Crystal, System, Method, Remark, Result
the aqueous cleavage of the Si-Si bond of Si(OH)3-SiH3 (a cluster model of silicon) by HF with acetic acid, "3 further explicit waters, etchant at 1 mol/L, its parts already together, associative path", ωB97M-V/C-PCM//B3LYP-D4, this method missed its lab check, "complexation free energy at 25 °C (reactant complex minus separated reactants) 15.3 kJ/mol; G(TS1) − G(separated reactants) for Si–F formation at 25 °C 57.1 kJ/mol; ΔG(separated reactants → intermediate adduct) at 25 °C 42.6 kJ/mol; G_rel(TS2) for Si-Si scission and H transfer (T = 25 °C, isolated reactants = 0) 78.5 kJ/mol; relative free energy of the product complex (PC) at 25 °C, with the sum of the isolated reactants set to zero -120.6 kJ/mol"
the aqueous cleavage of the Hf-O bond of Hf(OH)3-OHf(OH)3 (a cluster model of HfO2) by Cl⁻, "3 further explicit waters, etchant at 1 mol/L, a path on which the metal first binds the new group", LC-ωPBE-D3(BJ)/SMD//B3LYP-D4, "this method missed its lab check; includes the metal's uptake of water; the metal may hold too few waters; forms with a further bridge, which can be much lower, were left out", "complexation free energy at 25 °C (reactant complex minus separated reactants) -81.6 kJ/mol; G(TS1) − G(separated reactants) for Hf–Cl formation at 25 °C -56.4 kJ/mol; Gibbs free energy change from the separated reactants to the bond-intact intermediate bearing a new non-water ligand on the metal center at 25 °C -104.4 kJ/mol; ΔG of TS2 vs. separated reactants (Hf–O cleavage, 25 °C) -39.6 kJ/mol; relative free energy of the product complex (PC) at 25 °C, with the sum of the isolated reactants set to zero -49.5 kJ/mol"